Computed values

According to RPBE//rev-vdW-DF2, the reaction MoH2(EtCp)2(g) + 9 CH3OH(g) → Mo(s) + 9 CO(g) + 14 CH4(g) (remark: this method missed its lab check, putting depositions too far uphill) has an electronic reaction energy of -3.26 eV, a reaction free energy with each gas at 1 bar (200 °C) of -13.24 eV, a reaction free energy with each gas at 1 bar (300 °C) of -15.05 eV and a reaction free energy with each gas at 1 bar (400 °C) of -16.84 eV.
At the optB88-vdW//rev-vdW-DF2 level, the reaction NiCp(NO)(g) + 2 SiH4(g) → NiSi2(s) + CpH(g) + 7/2 H2(g) + NO(g) (remark: this method missed its lab check, putting depositions too far uphill) shows an electronic reaction energy of -0.17 eV, a reaction free energy with each gas at 1 bar (200 °C) of -1.65 eV, a reaction free energy with each gas at 1 bar (300 °C) of -1.94 eV and a reaction free energy with each gas at 1 bar (400 °C) of -2.23 eV.
At the optB88-vdW//rev-vdW-DF2 level, the reaction W(C6H6)2(g) + 2 SiH4(g) → WSi2(s) + 2 C6H6(g) + 4 H2(g) (remark: this method missed its lab check, putting depositions too far uphill) shows an electronic reaction energy of -3.56 eV, a reaction free energy with each gas at 1 bar (200 °C) of -5.30 eV, a reaction free energy with each gas at 1 bar (300 °C) of -5.64 eV and a reaction free energy with each gas at 1 bar (400 °C) of -5.99 eV.
At the optB88-vdW//rev-vdW-DF2 level, the reaction Co(CO)3(NO)(g) → Co(s) + 3 CO(g) + NO(g) (remark: this method missed its lab check, putting depositions too far uphill) shows an electronic reaction energy of 3.76 eV, a reaction free energy with each gas at 1 bar (200 °C) of 1.55 eV, a reaction free energy with each gas at 1 bar (300 °C) of 1.14 eV and a reaction free energy with each gas at 1 bar (400 °C) of 0.73 eV.
According to RPBE//rev-vdW-DF2, the reaction 8/3 Ti(CH3)Cl3(g) + 10/3 Al(CH3)3(g) → TiAl2(s) + 5/3 TiCl4(g) + 4/3 Al(CH3)2Cl(g) + 10 CH3(g) (remark: this method missed its lab check, putting depositions too far uphill) has an electronic reaction energy of 15.51 eV, a reaction free energy with each gas at 1 bar (200 °C) of 10.43 eV, a reaction free energy with each gas at 1 bar (300 °C) of 9.54 eV and a reaction free energy with each gas at 1 bar (400 °C) of 8.66 eV.
According to r²SCAN+rVV10//rev-vdW-DF2, the reaction Sc(MeCp)3(g) + 3 Al(CH3CH(CH2)CH3)3(g) → Al3Sc(s) + 3 cyclo[C(CH2)CHCHCHCH](g) + 9 CH3C(CH2)CH3(g) + 6 H2(g) (remark: this method missed its lab check, putting depositions too far uphill) has an electronic reaction energy of 13.11 eV, a reaction free energy with each gas at 1 bar (200 °C) of 1.58 eV, a reaction free energy with each gas at 1 bar (300 °C) of -0.44 eV and a reaction free energy with each gas at 1 bar (400 °C) of -2.47 eV.
At the optB88-vdW//rev-vdW-DF2 level, the reaction 1/2 [RhCl(CO)2]2(g) + 1/3 NH3(g) → Rh(s) + 2 CO(g) + 1/6 N2(g) + HCl(g) (remark: this method missed its lab check, putting depositions too far uphill) shows an electronic reaction energy of 1.88 eV, a reaction free energy with each gas at 1 bar (200 °C) of 0.13 eV, a reaction free energy with each gas at 1 bar (300 °C) of -0.19 eV and a reaction free energy with each gas at 1 bar (400 °C) of -0.50 eV.
At the r²SCAN+rVV10//rev-vdW-DF2 level, the reaction Ir(acac)3(g) + 15/2 H2(g) → Ir(s) + 6 CO(g) + 9 CH4(g) (acac: acetylacetonate) (remark: this method missed its lab check, putting depositions too far uphill) shows an electronic reaction energy of -0.90 eV, a reaction free energy with each gas at 1 bar (200 °C) of -6.06 eV, a reaction free energy with each gas at 1 bar (300 °C) of -7.20 eV and a reaction free energy with each gas at 1 bar (400 °C) of -8.30 eV.
At the r²SCAN+rVV10//rev-vdW-DF2 level, the reaction 9 RhSi(s) + Rh(acac)3(g) → 2 Rh5Si3(s) + 3 SiO2(s) + 39/4 C(s) + 21/4 CH4(g) (acac: acetylacetonate) (remark: this method missed its lab check, putting depositions too far uphill) shows an electronic reaction energy of -17.09 eV, a reaction free energy with each gas at 1 bar (200 °C) of -19.49 eV, a reaction free energy with each gas at 1 bar (300 °C) of -19.93 eV and a reaction free energy with each gas at 1 bar (400 °C) of -20.33 eV.
At the RPBE//rev-vdW-DF2 level, the reaction 4/3 AlH3(N(CH3)3)(g) + 1/2 [RuCl4]2(g) → Ru(s) + 4/3 AlCl3(g) + 4/3 N(CH3)3(g) + 2 H2(g) (remark: this method missed its lab check, putting depositions too far uphill) shows an electronic reaction energy of -5.73 eV, a reaction free energy with each gas at 1 bar (200 °C) of -7.54 eV, a reaction free energy with each gas at 1 bar (300 °C) of -7.89 eV and a reaction free energy with each gas at 1 bar (400 °C) of -8.23 eV.
According to rev-vdW-DF2, the reaction TaCp(CO)4(g) + 9/2 [Al(CH3)2Cl]2(g) + 5 H2(g) → Al3Ta(s) + 6 Al(CH3)3(g) + CpH(g) + 4 CO(g) + 9 HCl(g) (remark: this method missed its lab check, putting depositions too far uphill) has an electronic reaction energy of 19.29 eV, a reaction free energy with each gas at 1 bar (200 °C) of 11.59 eV, a reaction free energy with each gas at 1 bar (300 °C) of 10.08 eV and a reaction free energy with each gas at 1 bar (400 °C) of 8.61 eV.
At the rev-vdW-DF2 level, the reaction SiH3N(CH3)2(g) → 1/4 Si3N4(s) + 1/4 SiC(s) + H2(g) + 7/4 CH4(g) (remark: not checked against measurements) shows an electronic reaction energy of -2.97 eV, a reaction free energy with each gas at 1 bar (200 °C) of -3.84 eV, a reaction free energy with each gas at 1 bar (300 °C) of -4.00 eV and a reaction free energy with each gas at 1 bar (400 °C) of -4.16 eV.